SiMe3(NMe2), 380 °C by B3LYP-D3(BJ) => ΔE_rxn on oxide -0.83 eV
Ge(iPr)Cl2(NHEt), 200 °C by PySCF (B3LYP, small basis) => ΔE_rxn on oxide -0.33 eV, log (base 10) of the selectivity factor for oxide 2.49, base-10 logarithm of the exposure in Pa·s needed to coat the hole 5.08, decimal logarithm of the fractional coverage on the more slowly coated surface -2.01
B(SMe)3 at 250 °C by PySCF (B3LYP, small basis) => ΔE_rxn on oxide -0.50 eV, log (base 10) of the selectivity factor for oxide 0.09
B(iPr)(N(C)CC(F)(F)F)2, 450 °C by our DFT code (PBE-D3) => ΔE_rxn on oxide -0.56 eV, log (base 10) of the selectivity factor for oxide 2.35, base-10 logarithm of the exposure in Pa·s needed to coat the hole 7.54, decimal logarithm of the fractional coverage on the more slowly coated surface -1.87
BCl₃ (250 °C) by B3LYP-D3(BJ) => ΔE_rxn on oxide -0.72 eV
GeH(OEt)3, 200 °C by our DFT code (PBE-D3) => ΔE_rxn on oxide -0.15 eV, log (base 10) of the selectivity factor for oxide 1.25, base-10 logarithm of the exposure in Pa·s needed to coat the hole 5.22, decimal logarithm of the fractional coverage on the more slowly coated surface -0.80
BMe(SMe)2, 350 °C by our DFT code (PBE-D3) => ΔE_rxn on oxide -0.33 eV, log (base 10) of the selectivity factor for oxide -1.09, base-10 logarithm of the exposure in Pa·s needed to coat the hole 4.82
BMe(SC(C)(C)C)(SC(C)C), 150 °C by our DFT code (PBE-D3) => ΔE_rxn on oxide -0.50 eV, log (base 10) of the selectivity factor for oxide -0.31, base-10 logarithm of the exposure in Pa·s needed to coat the hole 7.52, decimal logarithm of the fractional coverage on the more slowly coated surface -0.11
GeH2Cl(NHMe), 250 °C by B3LYP-D3(BJ) => ΔE_rxn on oxide -0.31 eV
SiHMe2(NMe2), 120 °C by B3LYP-D3(BJ) => ΔE_rxn on oxide -0.77 eV
BF(N₁CC₁)₂ (400 °C) by B3LYP-D3(BJ) => ΔE_rxn on oxide -0.50 eV
GeH3[N(CH3)2] (T = 100 °C) by B3LYP-D3(BJ) => ΔE_rxn on oxide -0.42 eV
B(OMe)2(N1CC1), 450 °C by PySCF (B3LYP, small basis) => ΔE_rxn on oxide -0.49 eV, log (base 10) of the selectivity factor for oxide 2.94, base-10 logarithm of the exposure in Pa·s needed to coat the hole 6.18, decimal logarithm of the fractional coverage on the more slowly coated surface -2.45
BMe2(SC(C)(C)C), 150 °C by our DFT code (PBE-D3) => ΔE_rxn on oxide -0.51 eV, log (base 10) of the selectivity factor for oxide -0.08, base-10 logarithm of the exposure in Pa·s needed to coat the hole 4.91, decimal logarithm of the fractional coverage on the more slowly coated surface -0.04